Simulation summary

Ba3PTe (P21/m, No. 11) by r2SCAN+rVV10 => number of electrons in occupied 5p states per Ba atom 6.0, normalized first moment of the occupied Ba 5p projected density of states about EF -14.16 eV, number of electrons in occupied 3p states per P atom 5.0, normalized first moment of the occupied P 3p projected density of states about EF -1.56 eV, number of electrons in occupied 5s states per Te atom 1.9, normalized first moment of the occupied Te 5s projected density of states about EF -11.16 eV
Na3Mg2TcO6 (C2/m) by r2SCAN => number of electrons in occupied 4d states per Tc atom 4.6, DOS-weighted average of E − E_VBM over occupied Tc 4d states -4.35 eV, number of electrons in occupied 2p states per O atom 5.2, DOS-weighted average of E − E_VBM over occupied O 2p states -3.37 eV
Sc3Se (Cmcm, No. 63) by r2SCAN => number of electrons in occupied 3d states per Sc atom 2.0, normalized first moment of the occupied Sc 3d projected density of states about EF -1.24 eV, number of electrons in occupied 4p states per Se atom 4.6, normalized first moment of the occupied Se 4p projected density of states about EF -5.23 eV
AlMnBr6 (C2/m, No. 12) by r2SCAN+U+rVV10 => number of electrons in occupied 3d states per Mn atom 5.2, DOS-weighted average of E − E_VBM over occupied Mn 3d states -3.91 eV, number of electrons in occupied 3p states per Al atom 1.7, number of electrons in occupied 4p states per Br atom 5.3, DOS-weighted average of E − E_VBM over occupied Br 4p states -2.01 eV
ScMnKTe3 (Cmcm, No. 63) by r2SCAN+rVV10 => number of electrons in occupied 3p states per K atom 6.0, DOS-weighted average of E − E_VBM over occupied K 3p states -14.00 eV, number of electrons in occupied 3d states per Mn atom 5.5, DOS-weighted average of E − E_VBM over occupied Mn 3d states -2.90 eV, number of electrons in occupied 3d states per Sc atom 1.7, DOS-weighted average of E − E_VBM over occupied Sc 3d states -1.97 eV
Ho3NTe3 (P21/c) by r2SCAN+rVV10 => number of electrons in occupied 5p states per Te atom 4.6, DOS-weighted average of E − E_VBM over occupied Te 5p states -2.23 eV
Ac3CeCs4Se8 (R-3m, No. 166) by r2SCAN+rVV10 => number of electrons in occupied 5f states per Ac atom 0.4, DOS-weighted average of E − E_VBM over occupied Ac 5f states -2.15 eV, number of electrons in occupied 4p states per Se atom 4.8, DOS-weighted average of E − E_VBM over occupied Se 4p states -2.34 eV
Al4RhNiY2 (Amm2, No. 38) by r2SCAN => number of electrons in occupied 4d states per Y atom 2.1, normalized first moment of the occupied Y 4d projected density of states about EF -2.28 eV, number of electrons in occupied 3d states per Ni atom 8.9, normalized first moment of the occupied Ni 3d projected density of states about EF -2.09 eV, number of electrons in occupied 4d states per Rh atom 8.5, normalized first moment of the occupied Rh 4d projected density of states about EF -2.93 eV
Ga2ZnTe2S2 (C2, No. 5) by r2SCAN+rVV10 => number of electrons in occupied 3d states per Zn atom 10, DOS-weighted average of E − E_VBM over occupied Zn 3d states -7.05 eV, number of electrons in occupied 4s states per Ga atom 1.1, DOS-weighted average of E − E_VBM over occupied Ga 4s states -7.65 eV, number of electrons in occupied 4p states per Ga atom 1.8, number of electrons in occupied 5s states per Te atom 1.7
CrMg6N5 (P63/mcm, No. 193) by r2SCAN => number of electrons in occupied 3d states per Cr atom 4.7, DOS-weighted average of E − E_VBM over occupied Cr 3d states -3.18 eV, number of electrons in occupied 2p states per N atom 4.8, DOS-weighted average of E − E_VBM over occupied N 2p states -3.54 eV
C15H12AuNO2 (P-1, No. 2) by r2SCAN+rVV10 => number of electrons in occupied 2p states per N atom 3.2, DOS-weighted average of E − E_VBM over occupied N 2p states -5.54 eV, number of electrons in occupied 1s states per H atom 0.7, DOS-weighted average of E − E_VBM over occupied H 1s states -5.55 eV, number of electrons in occupied 5d states per Au atom 9.5, DOS-weighted average of E − E_VBM over occupied Au 5d states -2.32 eV
ZrNiTeO6 (P-31c, No. 163) by r2SCAN+U => number of electrons in occupied 3d states per Ni atom 8.2, DOS-weighted average of E − E_VBM over occupied Ni 3d states -2.71 eV, number of electrons in occupied 4d states per Zr atom 1.7, DOS-weighted average of E − E_VBM over occupied Zr 4d states -3.30 eV, number of electrons in occupied 5s states per Te atom 0.7, DOS-weighted average of E − E_VBM over occupied Te 5s states -9.39 eV